Simulation summary

La$_{2}$Rh$_{3}$IrGe$_{4}$ (lanthanum rhodium iridium germanide) [P-4m2, No. 115] was studied in DFT (r2SCAN), where its volume per atom equals 19 Å³ per atom.
RuIr$_{3}$Ga$_{4}$ intermetallic [Pmmm, No. 47] was studied in DFT (r2SCAN), where its average partial charge on ruthenium by Bader partitioning equals -0.54 e, its average partial charge on iridium by Bader partitioning equals -0.91 e and its average partial charge on gallium by Bader partitioning equals 0.82 e.
MgSc$_{2}$Hf$_{3}$N$_{6}$ (magnesium scandium hafnium nitride) [C2/m, No. 12] was studied in DFT (r2SCAN), where its electric field gradient V$_{zz}$ at Mg equals 0.03 ×10²¹ V/m², its electric field gradient V$_{zz}$ at Sc equals 0.10 ×10²¹ V/m², its EFG asymmetry parameter η at the Sc site equals 0.03, its absolute value of the nuclear quadrupole coupling constant of scandium equals 0.556 MHz and its Sc NQR frequency ν$_{NQR}$ (highest line) equals 0.119 MHz.
Hf3Pd2PtAl3 [P-6] was studied in DFT (r2SCAN), where its CIE L* equals 79, its color coordinate a* equals -2, its CIELAB b* equals 2 and its C*$_{ab}$ equals 3.